Formula; Space group; Case; Functional; Remark; Result
SnCdS2; P4/mmm; -; r²SCAN+rVV10; -; "density of states within about 0.2 eV of the Fermi energy 0.160 states/eV per atom; average v_F 7.067 10⁵ m/s"
CsKAg2Te2; P-3m1; -; SevenNet-0+D3(BJ) (machine-learned potential); -; lowest zone-center optical phonon frequency (negative if imaginary) 32.73 cm-1
Fr4Na4Te3Se; I4mm; -; DFT-PBEsol; -; lowest zone-center optical phonon frequency (negative if imaginary) 28.41 cm-1
Mg2AlNbO6; Fm-3m; -; MACE-MPA-0 (machine-learned potential); without LO-TO splitting; ω_max(Γ) 917 cm-1
Li2NaTaS4; P-42m; +3% biaxial strain in the (001) plane; DFT-r2SCAN; -; "E(ε) − E(0) 5.035 meV per atom; mean biaxial stress (tension positive) 0.795 GPa"
ZnCd2Al3Bi3Se3; Cm; on the lattice of ZnCd2Al3Bi3Te3; SevenNet-0 (machine-learned potential); without LO-TO splitting; ω_max(Γ) 312 cm-1
CuCdAlS3; Cm; -1% biaxial strain in the (001) plane; DFT-HSE06; -; "lattice parameter a 12.75 Å; b-axis lattice constant 3.812 Å; c 5.617 Å; density 4.028 g/cc; mean nearest-neighbour distance 2.299 Å; distance from cadmium to the closest atom in its first coordination shell 2.499 Å"
Nb2VCu; Ama2; -; DFT-r2SCAN; -; "density of states within about 0.2 eV of the Fermi energy 0.929 states/eV per atom; spin polarization around the Fermi energy 36.05 %; maximum atom-resolved spin moment 1.068 Bohr magnetons"
MnPt2Ni9; P-3m1; -; DFT-r2SCAN; -; ΔE_f -0.13 eV/atom
Sn3Si2Ge; Cm; -; DFT (LDA); doubtful: it includes the strain energy of another functional's geometry; mixing energy relative to SnGe and SnSi in the Imm2 structure 12.29 meV per atom
Y3As2Bi; P-3m1; -0.8% biaxial strain in the (0001) plane; r²SCAN+D3(BJ)-ATM; -; "density of states within about 0.2 eV of the Fermi energy 0.173 states/eV per atom; E(ε) − E(0) 1.439 meV per atom; mean biaxial stress (tension positive) -1.035 GPa"
CaZnPb; P6_3mc; at 0.5 GPa; SG4; -; density of states within about 0.2 eV of the Fermi energy 0.146 states/eV per atom
HfTiSn2C4; P3m1; -; MS0; -; ΔE_f 0.34 eV/atom
Zr6CN5; P-31m; on the lattice of Nb6CN5; vdW-DF-cx; -; density of states within about 0.4 eV of the Fermi energy 0.288 states/eV per atom
KRbS; P4_2/mmc; -; DFT-PBEsol; -; "elastic tensor component C13 11.64 GPa; elastic tensor component C33 33.64 GPa; elastic tensor component C44 6.85 GPa; ν_H 0.307; longitudinal wave velocity of the polycrystalline aggregate 3.506 km/s; polycrystalline shear wave velocity 1.851 km/s"
Mg7ZnO8; Pmmm; -; revTPSS; doubtful: it includes the strain energy of another functional's geometry; ΔE_f -2.62 eV/atom